Calculated properties

- N dangling-bond site backed by two Si with F added, close to the Si<sub>3</sub>N<sub>4</sub>/polar-Al<sub>0.25</sub>Ga<sub>0.75</sub>N interfaces, 3.3 Å into the amorphous Si3N4 from interface 1, the metal face, (0001), of Al0.25Ga0.75N against Si3N4: HSE06 hybrid DFT (remark: one site in one model; shallow levels aren't counted; a lower structure may be missing; the passivant doesn't stay bonded at the defect; the defect moves or rebonds away from this site; a nearby site is lower; a lower state of another sort isn't counted) stable defect charge at E<sub>F</sub> − E<sub>V</sub> = 0, with E<sub>V</sub> that of Al<sub>0.25</sub>Ga<sub>0.75</sub>N 0.00 e, favored charge state under n-type-limit conditions, E<sub>F</sub> = E<sub>C</sub> of Al<sub>0.25</sub>Ga<sub>0.75</sub>N -2 e